{"compound": "K3P", "space_group": "P63/mmc, no. 194", "system": "neutral v_P, 24-atom simulation cell", "method": "SCAN", "remark": "doubtful", "cell spin magnetic moment [μB]": 1}
{"compound": "PdZrWS6", "space_group": "Cm", "system": "sheet, 2 layers", "method": "PBE+D3(BJ)", "remark": "doubtful", "work function [eV]": 5.86}
{"compound": "TiSi (110) surface", "space_group": "Fm-3m, no. 225", "system": "film 9.0 angstroms in thickness", "method": "DFT (PBEsol)", "electronic density of states near the Fermi level (within about 0.2 eV) [states/eV per atom]": 0.713}
{"compound": "Pt2Ni3 (001) surface", "space_group": "C2/m, no. 12", "system": "film 4.2 angstroms in thickness", "method": "DFT (PBE)", "work function [eV]": 4.91}